DFT results

We ran r2SCAN meta-GGA on ZnCuYAs2 (P3m1, #156) and found that its mass density is 6.27 g/cc, its energy relative to competing phases is 9 meV/atom and its E_coh is 3.86 eV atom⁻¹.
We ran r2SCAN meta-GGA on PrBiHf2O7 (Cc) and found that its mass density is 8.61 g/cc and its energy relative to competing phases is -2 meV/atom.
When Ni2CaSrH6 (Fm-3m, #225) is calculated with r2SCAN meta-GGA, the mass density is 4.55 g/cc, the energy relative to competing phases is 23 meV/atom, the E_coh is 3.19 eV atom⁻¹ and the DOS(EF) is 0.19 per eV per atom.
When Ag2Cd2GaAsSe6 (Cm) is calculated with r2SCAN meta-GGA, the mass density is 5.56 g/cc, the energy relative to competing phases is 37 meV/atom and the E_coh is 2.85 eV atom⁻¹.
We ran optB86b-vdW on Cd2Ti (P6/mmm, #191) and found that its mass density is 7.89 g/cc and its DOS(EF) is 1.082 per eV per atom.
When SnPbTe2 (R-3m, #166) is calculated with r²SCAN+rVV10, the mass density is 7.31 g/cc and the E_coh is 3.28 eV atom⁻¹.
When Ni2Ba3O6 (R-3c, #167) is calculated with r²SCAN+U, the mass density is 6.49 g/cc and the energy relative to competing phases is 17 meV/atom.
When Sn2PdYb (Cmcm, #63) is calculated with r2SCAN meta-GGA, the mass density is 9.48 g/cc, the energy relative to competing phases is -2 meV/atom, the E_coh is 3.86 eV atom⁻¹ and the DOS(EF) is 0.50 per eV per atom.
We ran r2SCAN meta-GGA on HfTi2N2 (Immm) and found that its mass density is 8.16 g/cc, its energy relative to competing phases is -17 meV/atom, its E_coh is 6.74 eV atom⁻¹ and its DOS(EF) is 0.40 per eV per atom.
We ran r2SCAN meta-GGA on TiBe2O4 (Cmmm, #65) and found that its mass density is 3.71 g/cc, its energy relative to competing phases is 160 meV/atom and its E_coh is 6.35 eV atom⁻¹.
When Hf2WTe2 (I4/mmm) is calculated with optB88-vdW, the mass density is 11.17 g/cc, the energy relative to competing phases is 141 meV/atom and the DOS(EF) is 0.54 per eV per atom.
When Rh2CaO4 (Fd-3m, #227) is calculated with r2SCAN meta-GGA, the mass density is 5.90 g/cc, the energy relative to competing phases is 67 meV/atom and the E_coh is 5.07 eV atom⁻¹.
We ran r²SCAN+U+rVV10 on Cs2CuSbCl6 (Fm-3m) and found that its mass density is 3.99 g/cc and its energy relative to competing phases is 11 meV/atom.
When Ge2As2Te5 (Cm, #8) is calculated with r²SCAN+rVV10, the mass density is 6.23 g/cc, the energy relative to competing phases is 22 meV/atom and the E_coh is 2.97 eV atom⁻¹. Experimentally, Ge2As2Te5 (trigonal, P-3m1) has a density of 6.3 g/cm³ (X-ray density).
We ran r²SCAN+rVV10 on Ca5Na2Si4S8 (P-3m1, #164) and found that its mass density is 2.39 g/cc, its energy relative to competing phases is 129 meV/atom and its E_coh is 4.57 eV atom⁻¹.
When Ni2MgGe (Fm-3m, #225) is calculated with r2SCAN meta-GGA, the mass density is 7.14 g/cc, the energy relative to competing phases is 115 meV/atom, the E_coh is 3.97 eV atom⁻¹ and the DOS(EF) is 0.51 per eV per atom.
When PbTl3Hf8C4 (R-3m, #166) is calculated with r2SCAN meta-GGA, the mass density is 13.39 g/cc, the energy relative to competing phases is 36 meV/atom, the E_coh is 6.35 eV atom⁻¹ and the DOS(EF) is 0.23 per eV per atom.
When Ge2Si5As (P-3m1) is calculated with r²SCAN+D4, the mass density is 3.52 g/cc and the energy relative to competing phases is 29 meV/atom.
When Ga2WN4 (R-3) is calculated with r2SCAN meta-GGA, the mass density is 6.56 g/cc, the energy relative to competing phases is 90 meV/atom and the E_coh is 5.17 eV atom⁻¹.
When WCrO4 (Cmmm, #65) is calculated with r²SCAN+U, the mass density is 7.76 g/cc and the energy relative to competing phases is -28 meV/atom.
When BeGeN2 (Pmc2_1, #26) is calculated with r2SCAN meta-GGA, the mass density is 4.96 g/cc, the energy relative to competing phases is -164 meV/atom and the E_coh is 5.08 eV atom⁻¹.
When CdSiP2 (Pna21) is calculated with r2SCAN meta-GGA, the mass density is 3.94 g/cc, the energy relative to competing phases is -111 meV/atom and the E_coh is 3.41 eV atom⁻¹. Measurements on CdSiP2 (chalcopyrite, I-42d) find a density of 4 g/cm³.
We ran r²SCAN+rVV10 on Li2W4O8I3Br7 (P-1) and found that its mass density is 5.45 g/cc, its energy relative to competing phases is 29 meV/atom and its E_coh is 4.59 eV atom⁻¹.
We ran r²SCAN+D4 on Cd2TeI2 (R-3m) and found that its mass density is 6.11 g/cc and its energy relative to competing phases is 59 meV/atom.